{"formula": "zinc-blende ZnS", "sg": "F-43m", "case": "H on S's site, in the growth that favours it most, with chemical potentials relative to the elements of -0.71 eV for H and -1.97 eV for S", "xc": "r²SCAN with HSE06 band edges", "remark": "not checked against measurements", "energy of formation for net charge +1 with the electron chemical potential at the VBM [eV]": 0.37, "energy of formation for net charge -1 with the electron chemical potential at the VBM [eV]": 5.30, "energy of formation for net charge -2 with the electron chemical potential at the VBM [eV]": 9.13, "ΔHf (EF = E_VBM + Eg/2) [eV]": 2.06}
{"formula": "reaction Ru(C2H5)Cp(CO)2* + O* → Ru(C2H5)(CO)2* + cyclo[CH(O)CHCHCHCH]* on Ru(10-11)", "xc": "r²SCAN+rVV10//rev-vdW-DF2", "remark": "the same calculation in rev-vdW-DF2 missed its lab check; the saddle is only one stage's, and another may be higher; the barrier may be far too high, as the path may not begin at the reactant's lowest pose; DFT didn't follow the whole path", "activation barrier from reactants adsorbed at infinite separation [eV]": 1.43}